Computed values

KInBr3 in R-3
functional: SevenNet-l3i5 (machine-learned potential)
ΔH_f: -1.28 eV per atom

Zr2TiPtSe8 in No. 10
functional: LDA
remark: doubtful: it includes the strain energy of another functional's geometry
ΔH_f: -1.02 eV per atom

Mo2Cu3Ni3 in No. 187
functional: r2SCAN-L
remark: doubtful: it includes the strain energy of another functional's geometry
ΔH_f: 0.21 eV per atom

CeCo3B2 in No. 191
functional: r2SCAN
ΔH_f: -0.39 eV per atom

CdNi3O4 in Pm-3n
functional: PBEsol
ΔH_f: -0.90 eV per atom

AuSn4P2 in C2/m
functional: HSE06
ΔH_f: 0.02 eV per atom

BeCu2TiTe4 in No. 82
functional: PET-MAD-S 1.6 (machine-learned potential)
ΔH_f: -0.36 eV per atom

Fe2Co2Pt4Ni5 in No. 8
functional: PET-OMat-S (machine-learned potential)
ΔH_f: -0.09 eV per atom

PtInPb in No. 129
functional: HSE06
ΔH_f: -0.46 eV per atom

PbHgSe2 in No. 123
functional: PET-OMat-S (machine-learned potential)
ΔH_f: -0.06 eV per atom

NiAs-type zirconium monotelluride
functional: PBEsol
ΔH_f: -0.94 eV per atom

Y3NbO7 in No. 63
functional: HSE06
remark: doubtful: it includes the strain energy of another functional's geometry
ΔH_f: -3.48 eV per atom

Li2LaYS4 in No. 119
functional: r2SCAN
ΔH_f: -2.11 eV per atom

Hf6Ga2C in P4/mmm
functional: vdW-DF-cx
remark: doubtful: it includes the strain energy of another functional's geometry
ΔH_f: -0.41 eV per atom

MgLa2CoAu in No. 123
functional: MACE-MPA-0 (machine-learned potential)
ΔH_f: -0.26 eV per atom

BiMoN3 in No. 40
functional: LDA
ΔH_f: -0.13 eV per atom

Pt7Li3 in C2/m
functional: OFR2
remark: doubtful: it includes the strain energy of another functional's geometry
ΔH_f: -0.41 eV per atom

Cs2RbTaOF5 in No. 107
functional: SCAN+rVV10
remark: doubtful: it includes the strain energy of another functional's geometry
ΔH_f: -3.03 eV per atom

Y2BiS2 in No. 139
functional: revTPSS
remark: doubtful: it includes the strain energy of another functional's geometry
ΔH_f: -1.37 eV per atom

CoPtSi2 in Pmc21
functional: TM
ΔH_f: -0.70 eV per atom

CsMg3CdSb3 in No. 25
functional: MACE-MPA-0 (machine-learned potential)
ΔH_f: -0.42 eV per atom

Ru5Pt4Mn in P4/mmm
functional: LDA
remark: not the ground state; doubtful: it includes the strain energy of another functional's geometry
ΔH_f: 0.06 eV per atom

Ge2O3 in R-3
functional: MACE-MPA-0 (machine-learned potential)
remark: doubtful: it includes the strain energy of another functional's geometry
ΔH_f: -1.62 eV per atom

YAl12 in No. 225
functional: PBEsol
ΔH_f: 0.40 eV per atom